crystal & space group & case & theory & remark & result \\
\hline
post-reaction complex of the ligand exchange InCl$_3$ + In(CH$_3$)$_3$ → In(CH$_3$)Cl$_2$ + In(CH$_3$)$_2$Cl in the gas phase & - & spin singlet & ωB97X-D3(BJ) & - & entropy change from the isolated reactants at 298 K and 1 bar -172.9 J/(mol K); d(Cl–In) of the additional bond between the reactants 2.59 angstrom; Mayer bond order for the additional inter-reactant Cl-In bond 0.45; q$_{Hirshfeld}$ (first reactant fragment) -0.16 e \\
single Mg adatom at a close-packed step of Al(100) & - & - & DFT-PBEsol & the same calculation in r2SCAN+rVV10 missed its lab check on barriers & diffusion barrier for hops on the terrace above the step 0.413 eV; diffusion barrier for hopping along the lower step edge 0.193 eV; interlayer hopping barrier E$_a$, upper step edge → lower terrace 0.585 eV; saddle-point energy for hopping down the step relative to the terrace-diffusion saddle point 0.167 eV; activation energy for step descent via the exchange mechanism, starting at the upper edge 0.477 eV; ES barrier for descent by exchange, E$_{saddle}$(step) − E$_{saddle}$(terrace) 0.059 eV \\
bare Rh(111) surface & - & ordered monolayer of the alkyne C14H26 (R-C≡CH → RCC* + ½ H2, R = dodecyl), 4.02 molecules/nm², 1 per cell & r²SCAN+rVV10 on rev-vdW-DF2 geometries & not checked against measurements & reaction energy per molecule relative to the uncoated surface and gas-phase molecules (negative = favorable) -3.29 eV; work function Φ of the uncoated substrate 5.24 eV \\
polar orthorhombic (Pca21) ZrO2 with N on 3.12% of the anion sites and compensating vacancies on 1.56% of the O sites & - & (111) film at -2% biaxial strain, Zr32O61N2 cell, uniform polarization reversal through the tetragonal structure & HSE06 on r²SCAN+rVV10 geometries & not checked against measurements & switching barrier E$_b$ 27.5 meV per formula unit \\
Si2N2O & Cmc21 & Cr on Si's site, charge -2, spin 2, about C1 symmetry, nucleus: Si with 1 O at 1.64 Å and 3 N at 1.65 to 1.74 Å, 2.97 Å from the atom with the most spin & r²SCAN on HSE06 geometries & the isotropic part lacks core polarization & isotropic HFCC of ²⁹Si -5.81 MHz; axial component b of the ²⁹Si hyperfine tensor (A∥ = a + 2b) -0.47 MHz \\
α-AlF3(01-12) at its sixfold site & - & reaction Al(CH3)* + 2 F* → Al vacancy + AlF2(CH3)(g) at a top Al atom (originally bonded to 6 F), 1.92 nm² cell & HSE06-D3(BJ)//r²SCAN+rVV10 & not checked against measurements & energy cost of releasing the etch product from the surface into the gas phase 4.93 eV \\
amorphous Ga-Zn oxide (Ga:Zn = 5:1) & - & O atom (neighbours Ga at 1.77 Å (which has 4 O), Ga at 1.79 Å (4 O); 2.09 Å from the defect) at an O vacancy (charge +2; the missing O was bonded to 3 Ga; nearest metals Ga at 1.6 Å, Ga at 2.2 Å, Ga at 2.6 Å, Ga at 3.3 Å and Ga at 3.4 Å) & DFT-r2SCAN & not checked against measurements; a learned potential made the glass; includes a lasting rearrangement of the glass; without the cell's charged background, about 0.2 eV higher per unit of positive charge; with the core hole its sign may differ & initial-state chemical shift of the O 1s binding energy from its mean in the defect-free film -0.21 eV; initial-state oxygen 1s core-electron binding energy minus that of the same atom without the defect -0.67 eV \\
Si-rich hydrogenated amorphous silicon nitride (a-SiN:H, 13 at.% H, Si$_{52}$N$_{56}$H$_{16}$ supercell) & - & reaction Si-Si + NH3 → Si-NH2 + H-Si of one molecule with one Si-Si bond, at a representative 2.36 Å Si–Si bond, attacked Si coordinated by 1 H, 2 N and 1 Si, leaving Si by 3 N and 1 Si at 104°, 107° and 116° to the bond & rev-vdW-DF2 on r²SCAN+rVV10 geometries & not checked against measurements; the glass is a bond-switching model & insertion energy of the intact molecule from the gas phase to a site beside the bond in the empty glass 0.97 eV \\
bare GaP(110) & - & etch step CH2F2(g) → CH2F (on 1 P) + F (on 1 Ga) (CH2F2 breaking its C-F bond), 1.25 nm² cell & r²SCAN+rVV10 & - & interatomic F-C distance in the activated complex (bond cleaved by the reaction) 1.85 angstrom; lower bound for the TS imaginary mode (magnitude) 446 cm⁻¹ \\
β-Si3N4(0001) with 6.0 NH2 and 6.0 NH per nm² & - & band of the scissor of CH2 bonded to C and N (mixed with the antisymmetric deformation of CH3 bonded to C; the higher in wavenumber of 2 such; one mode per cell) at the reacting site before the step N-Hf(NH2)(NEtMe)2* + NH3 → N-Hf(NH2)2(NEtMe)* + HNEtMe (earlier: Hf(NEtMe)4 binds at N-H and loses NEtMe as HNEtMe, then NH3 replaces the grafted group's NEtMe with NH2, releasing HNEtMe), 1.5 nm² cell & DFT-PBEsol & not checked against measurements & surface-normal component of the infrared intensity per cell 0.4 km/mol \\
amorphous In-Ga-Zn-O (In:Ga:Zn = 2:3:1) & - & Ga atom (with a share of the trapped electrons; neighbours O at 1.87, 1.92 and 1.96 Å; nearest metal In at 3.07 Å; 1.59 Å from the defect) at an O vacancy (charge 0; the missing O was bonded to 2 In and 2 Ga; nearest metals Ga at 1.6 Å, In at 2.0 Å, In at 2.2 Å, Ga at 2.2 Å and Zn at 3.5 Å) & LAK ΔSCF on r²SCAN geometries & not checked against measurements; a learned potential made the glass & Ga 2p core-level binding energy shift relative to the Ga average in the defect-free film 0.00 eV \\
SF6 adsorbed on bare Pd(111) & - & coverage 0.95 per nm², intact & r²SCAN+rVV10 & this method missed its lab check & binding energy to the surface (negative if bound) -0.33 eV \\
MeOH adsorbed on bare amorphous HfO2 & - & coverage 0.84 per nm², reacted: split into CH3O (on Hf) and H (on O), 1 O-H bond opened & r²SCAN+rVV10 & not checked against measurements; one small patch, and a learned potential made the glass; other products may be lower & reactive adsorption energy from the gas (negative if exothermic) -2.34 eV \\
amorphous In-Zn oxide (In:Zn = 1:3) & - & O atom (neighbours Zn at 1.88 Å (which has 3 O), Zn at 1.92 Å (4 O), Zn at 1.98 Å (4 O); 3.53 Å from the defect) at an O vacancy holding one H (charge 0; as H on metal; the missing O was bonded to 1 In and 3 Zn; nearest metals Zn at 1.6 Å, In at 2.1 Å, Zn at 2.1 Å, Zn at 2.1 Å and Zn at 3.1 Å) & DFT-r2SCAN & not checked against measurements; a learned potential made the glass; it may ionize in a larger cell; this form is never the stable one in HSE06 & ¹⁷O isotropic hyperfine coupling constant -30.5 MHz; ¹⁷O hyperfine tensor eigenvalue closest to zero -21.0 MHz; principal ¹⁷O HFCC (middle in magnitude) -21.2 MHz; ¹⁷O HFC tensor principal value of greatest magnitude -49.4 MHz \\
wurtzite GaN & P63mc & F on N's site next to Mn on Ga's site, charge +2, spin 2, about Cs symmetry, nucleus: Ga with 4 N at 1.93 to 1.95 Å, 3.25 Å from the atom with the most spin, mean of 2 alike & r²SCAN on HSE06 geometries & the isotropic part lacks core polarization; in a test radical the isotropic part was over 25% off the all-electron value & ⁶⁹Ga isotropic hyperfine coupling 19.8 MHz; anisotropic part (A∥ − a$_{iso}$)/2 of the ⁶⁹Ga hyperfine interaction 1.34 MHz \\
Ge(111) terminated with 1 ML H (one per top Ge atom) and carrying an extra 6.4 H/nm² & - & removal of one surface atom as GeH4(g), surface area of 1.25 nm² per cell & r²SCAN+rVV10 & not checked against measurements; a rebuilt layer, which a real surface needn't reach; an upper bound & energy cost of removal at the easiest site found, with any ligands abstracted from the surface 0.84 eV \\
the reaction AlI* → Al* + I* on Al/Co-terminated CoAl(110) precovered with 6.6 O per nm² & - & 0.91 nm² cell & r²SCAN+rVV10//rev-vdW-DF2 & this method puts whole depositions too far uphill; the energy of spin polarization is rev-vdW-DF2's; the slab's lower magnetic state isn't used & reaction energy E$_{rxn}$, non-interacting separate adsorbates 0.37 eV \\
clean hexagonal La$_2$O$_3$(0001) & - & Mo atom (in F5Mo; bonded to 5 F, and to O of the surface) of reacted MoF6 (split into F5MoO (with O from the slab, on La) and F (on La)), coverage = 0.83/nm2 & r²SCAN on r²SCAN+rVV10 geometries & other products may be lower & atoms-in-molecules (AIM) charge on Mo in the ground state 3.01 e \\
amorphous In-Ga-Zn-O (In:Ga:Zn = 1:3:6) & - & O atom (of a hydroxyl; neighbours Ga at 1.92 Å (which has 4 O), Zn at 1.98 Å (4 O); H at 0.980 Å; 0.98 Å from the defect) at interstitial H (charge -1; as a hydroxyl; nearest metals Zn at 2.4 Å, Ga at 2.4 Å, Ga at 2.6 Å, Ga at 2.8 Å and Zn at 3.1 Å) & HSE06 ΔSCF on r²SCAN geometries & a learned potential made the glass; metals trap two of the electrons, and in HSE06 such forms are almost never as stable as charge +1; without the cell's charged background, about 0.2 eV higher per unit of positive charge & O 1s core-level binding energy shift relative to the O average in the defect-free film 1.51 eV \\
TiN(111), with a full layer of NH in the places of the next N & - & reaction N-H* + Ta(NMe2)5 → N-Ta(NMe2)4* + HNMe2 (first ligand exchange), 0.93 nm² cell & RPBE//r²SCAN+rVV10 & not checked against measurements; includes a rearrangement after desorption & E$_{des}$ (product) -2.18 eV \\
Al$_{0.75}$Sc$_{0.25}$N with dual cation substitution by Zn (2.08%) and Zr (2.08%) in the layered-hexagonal (h-BN-type) phase, layers held planar & - & cell and ions relaxed to zero stress, single Al$_{34}$Sc$_{12}$ZrZnN$_{48}$ SQS cell & DFT-PBEsol & not checked against measurements & total energy relative to the wurtzite structure 74.7 meV per formula unit \\
SiH$_3$Cl* → SiH$_2$Cl* + H* over Si-terminated tetragonal WSi$_2$(112) in the presence of 4.8 CH$_3$ per nm² & - & in-plane cell area 1.24 nm² & optB88-vdW//rev-vdW-DF2 & the same calculation in rev-vdW-DF2 missed its lab check on clean surfaces' barriers; the surface itself rearranges; the layer rearranges into a higher form than its reference, and a lower one may exist & forward activation barrier from the adsorbed reactant 1.35 eV; reverse reaction barrier with respect to separately adsorbed products 1.53 eV; transition-state energy relative to the gas-phase reactant 1.03 eV \\
Ge-doped Σ3 (112)[1$\bar{1}$0] symmetric tilt grain boundary of fcc Cu & - & solute on the Cu site 1.1 Å away from the interface plane, boundary area of 0.63 nm² per solute atom & DFT-r2SCAN & this method missed its lab check & energy of the segregated solute minus that of the solute on a substitutional site in bulk Cu -0.11 eV \\
H/Al$_3$Sc(111) (Al/Sc termination, I precoverage 6.0 nm⁻²) & - & in-plane cell area 1.16 nm² & rev-vdW-DF2 & this method missed its lab check on clean surfaces & E$_{form}$ (ref. H$_2$(g)) -0.30 eV; adsorption energy difference from the bare surface (positive if weaker) 0.13 eV \\
amorphous In-Ga-Zn-O (In:Ga:Zn = 3:2:1) & - & O atom (bonded to 3 Ga at 1.83 to 1.89 Å), pristine structure from quench run 5 & r²SCAN with semicore states & such values missed their lab check; a learned potential made the glass & ¹⁷O quadrupole coupling C_Q (eQV_zz/h) 5.21 MHz \\
aluminum nitride & - & Li atom occupying an Al lattice site neighboring a missing N atom, 0 charge state, S = 1/2, symmetry close to Cs & r²SCAN on HSE06 geometries & - & total net spin on aluminum atoms 0.65 electrons; total net spin on lithium atoms 0.07 electrons; total net spin on nitrogen atoms 0.28 electrons \\
reaction Al(Me-amd)* → Al* + Me-amd* on Al-terminated NiAl(100) & - & Me-amd: N,N'-dimethylacetamidinate & harmonic transition-state theory on rev-vdW-DF2 & this method missed its lab check on barriers & base-10 logarithm of the forward reaction rate constant in s⁻¹ at 200 °C 6.2; base-10 logarithm of the forward reaction rate constant in s⁻¹ at 300 °C 7.4; base-10 logarithm of the forward reaction rate constant in s⁻¹ at 400 °C 8.3; 300 °C reverse rate constant per site at unit coverages, log10(k/s⁻¹) 3.5 \\
bare anatase TiO2(101) & - & surface Ti atom (bonded to 5 O, and to F of the adsorbate; 0.8 Å below the adsorbate-free surface's top heavy atom) beside reacted SiF4 (split into F3Si (on O and Ti) and F (on Ti)), coverage 0.86 per nm² & HSE06 ΔSCF on r²SCAN+rVV10 geometries & its lab check passed, but had no case like this; its calibration, in a metal, may not carry over; other products may be lower; less sure for a transition metal in a compound & Ti 2p3/2 core-level binding energy (CLBE, from the surface's pre-adsorption vacuum level, aligned to one measured peak) 463.57 eV \\
amorphous In-Ga-Zn oxide (In:Ga:Zn = 2:2:1) & - & metal atom (of those within 4 Å) whose 1s level changes most at interstitial H (charge +1) & HSE06 ΔSCF on r²SCAN geometries & not checked against measurements; a learned potential made the glass; without the cell's charged background, about 0.2 eV higher per unit of positive charge; some sites include a lasting rearrangement of the glass & average Zn 2p binding energy shift for 11 sites occupied by Zn, with respect to the Zn average in the defect-free film 0.18 eV; lowest Zn 2p binding energy shift among 11 Zn sites with respect to the Zn average in the defect-free film -0.29 eV \\
HfSiO4 & I41/amd & B on Si's site next to interstitial H, charge +1, spin 1/2, about C1 symmetry, nucleus: O with 1 B at 1.55 Å and 2 Hf at 2.33 to 2.46 Å, with the most spin & DFT-HSE06 & - & p-projected spin magnetization within the atom's PAW sphere 0.678 electrons \\
an As vacancy near the interface of pseudomorphic In0.5Al0.5As on In0.5Ga0.5As(001) & - & 2.2 Å into the In0.5Al0.5As from interface 1, at a site bonded to 2 Al + 2 In & DFT-HSE06 & one site in one model; one charge is only metastable; this method missed its lab check & ε(+3/+2) − E$_{VBM}$, In$_{0.5}$Ga$_{0.5}$As -0.03 eV; distance below the In$_{0.5}$Ga$_{0.5}$As CBM of the Fermi level at which charge states +3 and +2 have equal formation energy 0.55 eV; ε(+3/+2) − E$_{VBM}$, In$_{0.5}$Al$_{0.5}$As 0.19 eV; distance below the In$_{0.5}$Al$_{0.5}$As CBM of the Fermi level at which charge states +3 and +2 have equal formation energy 1.15 eV; ε(+3/+1) − E$_{VBM}$, In$_{0.5}$Ga$_{0.5}$As -0.32 eV; distance below the In$_{0.5}$Ga$_{0.5}$As CBM of the Fermi level at which charge states +3 and +1 have equal formation energy 0.83 eV \\
N at the O site near the SiO$_2$-on-GaN polar-face interfaces & - & 1.2 Å into amorphous SiO$_2$ from interface 2 (N face, (000$\bar{1}$), of GaN), site bonded to 2 Si & TASK & one site in one model; a metastable level in HSE06; the same calculation in HSE06 missed its lab check & ε(0/-1) − E$_{VBM}$, GaN 1.24 eV \\